DFT (LDA) run on Ir6Cu3MgZn2 [Cmm2] (remark: doubtful: it includes the strain energy of another functional's geometry) finished: energy of mixing from Ir2CuZn and Ir2CuMg in the P4mm structure = -8.877 meV/atom